Simulation summary

When Pb2SiGe2 [Cm] is calculated with WC, the density of states within about 0.2 eV of the Fermi level is 0.145 states/eV per atom.
When Nb$_2$VCr [P4/mmm] (in the Nb$_2$VMo lattice) is calculated with r2SCAN, the density of states within about 0.2 eV of the Fermi level is 1.512 states/eV per atom and the mean Fermi velocity is 3.772 10⁵ m/s.
We ran PBEsol on TaMo$_3$ [Immm] (uniaxial [001] strain of +1%) and found that its density of states within about 0.2 eV of the Fermi level is 0.469 states/eV per atom, its mean Fermi velocity is 7.510 10⁵ m/s, its energy relative to the unstrained cell is 1.389 meV/atom and its uniaxial stress, positive in tension is 2.909 GPa.
We ran LDA on Ca$_5$PdAg$_4$ [P4/mmm] (uniaxial [100] strain of -0.5%) and found that its density of states within about 0.2 eV of the Fermi level is 0.586 states/eV per atom, its energy relative to the unstrained cell is 0.057 meV/atom and its uniaxial stress, positive in tension is -0.293 GPa.
We ran AM05+SOC on Mo$_2$CrNiN [P4/mmm] and found that its density of states within about 0.2 eV of the Fermi level is 1.054 states/eV per atom.
When W3Nb [Cmcm] is calculated with r2SCAN (remark: doubtful), the density of states within about 0.2 eV of the Fermi level is 0.322 states/eV per atom.
When CaScSn$_6$ [P4/mmm] is calculated with vdW-DF-C09, the density of states within about 0.2 eV of the Fermi level is 0.447 states/eV per atom.
When Sc$_2$PdAuGa$_4$ [Amm2] is calculated with PBEsol, the density of states within about 0.2 eV of the Fermi level is 0.259 states/eV per atom.
We ran optPBE-vdW on MnAg3Zn4 [P4/mmm] and found that its density of states within about 0.2 eV of the Fermi level is 0.331 states/eV per atom, its spin polarisation near the Fermi level is -20.00 % and its largest spin moment on one atom is 2.684 μB.
When TaTi$_2$C [Cmmm] is calculated with r2SCAN, the density of states within about 0.2 eV of the Fermi level is 0.692 states/eV per atom and the mean Fermi velocity is 2.716 10⁵ m/s.
When ZrS [P4/nmm] (+2% uniaxial strain along [100], other dimensions held) is calculated with LDA, the density of states within about 0.2 eV of the Fermi level is 0.718 states/eV per atom and the mean Fermi velocity is 4.578 10⁵ m/s.
We ran PBEsol on VC [P6$_3$/mmc] (hexagonal wurtzite as starting point) and found that its density of states within about 0.2 eV of the Fermi level is 0.673 states/eV per atom, its mean Fermi velocity is 3.666 10⁵ m/s and its energy relative to the Cmcm structure is -266.8 meV/atom.
We ran PBEsol on Sc$_2$TiAs$_3$ [I4/mmm] and found that its density of states within about 0.2 eV of the Fermi level is 0.410 states/eV per atom.
We ran WC on FeTlAl [I4mm] and found that its density of states within about 0.2 eV of the Fermi level is 0.987 states/eV per atom, its mean Fermi velocity is 1.908 10⁵ m/s, its spin polarisation near the Fermi level is -59.27 % and its largest spin moment on one atom is 1.325 μB.
When Y$_2$PdZn [P4/mmm] is calculated with r2SCAN, the density of states within about 0.2 eV of the Fermi level is 0.579 states/eV per atom, the mean Fermi velocity is 4.942 10⁵ m/s, the shear modulus (Hill average) is 34.50 GPa, the Young's modulus (Hill average) is 90.13 GPa, the elastic constant C11 is 126.2 GPa and the elastic constant C12 is 59.65 GPa.
We ran rev-vdW-DF2 on Nb$_2$MoSe$_4$Te$_2$ [P3m1] (uniaxial [1$\bar{1}$00] strain of -1.5%) and found that its density of states within about 0.2 eV of the Fermi level is 0.799 states/eV per atom, its energy relative to the unstrained cell is 1.968 meV/atom and its uniaxial stress, positive in tension is -1.654 GPa.
We ran PBEsol on LiAg$_3$ [Pm$\bar{3}$m] (remark: doubtful) and found that its density of states within about 0.2 eV of the Fermi level is 0.273 states/eV per atom.
When ZnTa$_4$In$_5$ [P4/mmm] (in the ZnZr$_4$In$_5$ lattice) is calculated with PBEsol, the density of states within about 0.2 eV of the Fermi level is 0.745 states/eV per atom.
We ran HSEsol on MoIrCo$_5$Al [Amm2] ((100) plane strained biaxially by -1.5%, remaining dimensions unchanged) (remark: doubtful: the average over energy may be far from the value at the Fermi level itself, and can even change the other way) and found that its density of states within about 0.2 eV of the Fermi level is 0.499 states/eV per atom.
We ran SOGGA on Pd6AuPt [P4/mmm] and found that its density of states within about 0.2 eV of the Fermi level is 1.790 states/eV per atom.
When Nb$_2$GeSe$_2$ [R$\bar{3}$m] (uniaxial [1$\bar{1}$00] strain of -3.6%) is calculated with r2SCAN+rVV10 (remark: doubtful: the average over energy may be far from the value at the Fermi level itself, and can even change the other way), the density of states within about 0.2 eV of the Fermi level is 0.506 states/eV per atom.
We ran OFR2 on TaCuSi [P6$_3$/mmc] and found that its density of states within about 0.2 eV of the Fermi level is 0.302 states/eV per atom.
When Cu$_2$V$_2$Se$_3$S$_3$ [Pm] is calculated with r2SCAN, the density of states within about 0.2 eV of the Fermi level is 0.532 states/eV per atom.
We ran PBEsol on Ca$_2$Au$_3$Ga [R$\bar{3}$m] (in the Ca$_2$Pd$_3$Ga lattice) and found that its density of states within about 0.2 eV of the Fermi level is 0.427 states/eV per atom, its shear modulus (Hill average) is 44.08 GPa, its Young's modulus (Hill average) is 119.4 GPa, its elastic constant C11 is 188.3 GPa, its elastic constant C12 is 98.44 GPa and its elastic constant C13 is 112.2 GPa.